Q: What does r²SCAN+rVV10 give for Ta,N-codoped t-Hf₀.₅Zr₀.₅O₂ (P42/nmc) with 12.5% Ta on the cation sublattice and 6.25% N on the anion sublattice (0 GPa, Hf₁₄Zr₁₄Ta₄O₆₀N₄ quasirandom supercell, single configuration) (remark: the tetragonal cell is distorted, and is tetragonal only on average; the atoms moved further after the cell was relaxed, which leaves some stress)?
A: The effective coordination number of Ta is 5.3, the average bond distance of Ta to its bonded neighbors is 2.005 Å, the effective coordination number of Hf is 6.5, the average bond distance of Hf to its bonded neighbors is 2.135 Å, the effective coordination number of Zr is 6.6 and the average bond distance of Zr to its bonded neighbors is 2.149 Å.